r²SCAN on r²SCAN+rVV10 geometries predicts that a surface W atom (bonded to H and 10 W, and to Si of the adsorbate; 0.1 Å above the adsorbate-free surface's top heavy atom; one of 6 alike) beside reacted trisilylamine (split into H8NSi3 (on W) and H (on W)) on adsorbate-free W(110) (at a coverage of 0.88/nm²) (remark: other products may be lower) has an atoms-in-molecules (AIM) charge on W in the ground state of 0.16 e, a Bader charge of W with the core hole (hole charge included) of -0.48 e and a max–min spread in initial-state W 4f7/2 chemical shifts among like atoms of 0.37 eV.